First-principles data

Crystal, Symmetry, System, Method, Remark, "Activation energy for Rh-vacancy-mediated diffusion at equilibrium under Rh-rich conditions, referenced to the most stable site [eV]", "Al-rich equilibrium activation enthalpy of diffusion via V_Rh, with its most stable site as the zero of energy [eV]"
RhAl, "Pm-3m, #221", "solute Ni atoms, rich limits from the elemental reference phases or the onset of spontaneous vacancy formation, neglecting secondary compound phases", RPBE on r2SCAN geometries, the same calculation in r2SCAN missed its lab check; this route is in doubt, 5.86, 3.05